First-principles data

hydroxylated m-HfO2(-111) slab with 2.3 singly coordinated and 2.3 bridge-bonded OH groups per nm² of surface, surface Hf atom (bonded to 6 O, and to S of the adsorbate; 1.6 Å below the adsorbate-free surface's top heavy atom) beside reacted COS (turned into CHO2S (with OH from the slab, on Hf)), surface coverage 0.76 nm⁻² by r2SCAN ΔSCF on r2SCAN+rVV10 geometries (remark: its lab check passed, but had no case like this; other products may be lower; less sure for a transition metal in a compound) → Hf 4f7/2 core-level shift with respect to the substrate line 0.17 eV, initial-state contribution to the Hf 4f7/2 core-level shift relative to the substrate peak 0.14 eV, Hf 4f7/2 core-level shift from the substrate line (final-state part only) 0.03 eV